DFT results

trigonal LuWSe₂Br₃ (P3, #143) by hybrid DFT (HSE06) -> calculated VBM–CBM gap 1.9 eV
cubic LiPtAs (F4̄3m, #216) by r2SCAN, from the optical spectrum -> free-carrier plasma energy 7.09 eV
monoclinic Li₈GeO₆ (C2, #5) by a calculation of effective masses (r2SCAN on HSE06's structure, without spin-orbit coupling) (remark: or more) -> m_h* along the heaviest direction 50 m₀
Hg8Sb3O4F15 (P1) by hybrid DFT (HSE06) -> calculated minimum direct band gap 3.36 eV